Simulation summary

crystal	symmetry	system	method	remark	result
C6H6In2F2O4	P-1, no. 2	P = 1 GPa	rVV10	-	volume 10.5 Å³/atom
Al3InIr4Rh4Zn4	P-42m, no. 111	-	r2SCAN meta-GGA	-	a-axis length 6.015 Å; lattice parameter c 6.092 Å; crystal density 12.34 g/cm³; average nearest-neighbor distance 2.586 Å
S2SeZn3	P-4m2, no. 115	-	WC	doubtful: it includes the strain energy of another functional's geometry	ΔE_f -0.78 eV per atom
Zn3Hg2S4Te	Imm2	+1.6% biaxial strain in the (001) plane, other dimensions held	r2SCAN meta-GGA	-	average nearest-neighbor distance 2.457 Å; shortest bond length from Te to its first coordination sphere 2.622 Å; maximum first-shell bond length around tellurium 2.808 Å